Computed values

With r2SCAN on HSE06 geometries, we obtain for the S-vacancy pair (S<sub>N</sub>–V<sub>Al</sub>) in wurtzite aluminum nitride (P6<sub>3</sub>mc) (charge 0, spin 1, about Cs symmetry, nucleus: Al with 4 N at 1.88 to 1.89 Å, 1.88 Å from the atom with the most spin, mean of 2 alike) an e²qQ/h of ²⁷Al of 2.83 MHz and a ∫(ρ↑ − ρ↓) dV over the atom's Voronoi cell of -0.003 electrons.